r2SCAN+rVV10 predicts that NH4Ga(NH3)F4 (C2/m) has a cell volume per atom of 8 A^3/atom. r2SCAN+U gives K2MoO2(PO4) (Fmm2) an electron m* (∥ a) of 4.9 m_e, an electron effective mass along [010] of 8.7 m_e and an electron effective mass along [001] of 21 m_e. r²SCAN predicts that YZrPd4Al2 (P-6m2) has an average Bader volume of Y of 15.0 Å^3, an average Bader volume of Zr of 14.2 Å^3, an average Bader volume of Pd of 23.8 Å^3 and an average Bader volume of Al of 9.4 Å^3. r²SCAN gives PtPb4 (P4/nbm) an elastic constant C11 of 86.3 GPa, an elastic constant C12 of 41.8 GPa, an elastic constant C13 of 41.2 GPa, an elastic constant C33 of 63.1 GPa, an elastic constant C44 of 10.4 GPa and an elastic constant C66 of 17.5 GPa. r²SCAN gives NaTl3Tc2O8 (C2/m) a cell volume per atom of 18 A^3/atom. r²SCAN gives Pu4Sb2AsN2 (C2/m) a minimum Pu–N interatomic distance of 2.19 angstrom, a minimum Pu–As interatomic distance of 2.88 angstrom and a minimum Pu–Sb interatomic distance of 3.29 angstrom. r²SCAN predicts that La2CuIn8 (P4/mmm) has an absolute value of the nuclear quadrupole coupling constant of copper of 2.86 MHz and a highest ν_NQR(Cu) of 1.43 MHz. r2SCAN+rVV10 predicts that C7H3N2NaO6 (P3_121) has a ΔEf of -0.4 eV per atom.